Calculated properties

With HSE06, we obtain for a substitutional Y impurity at the Al site neighboring a substitutional Be impurity at the Al site in wurtzite aluminum nitride (P6_3mc, hexagonal) (charge 0, spin 1/2, about C1 symmetry, nucleus: N with 4 Al at 1.85 to 1.90 Å, 2.83 Å from the atom with the most spin) an isotropic ¹⁴N hyperfine coupling a of 0.93 MHz, an axial ¹⁴N hyperfine coupling b (A∥ = a + 2b) of 1.56 MHz, a quadrupole coupling eQVzz/h of ¹⁴N of -0.25 MHz, a field-gradient asymmetry η of 0.53, a net spin on the atom (in its Voronoi cell) of 0.025 electrons and a net s spin on the atom (in its PAW sphere) of 0.001 electrons.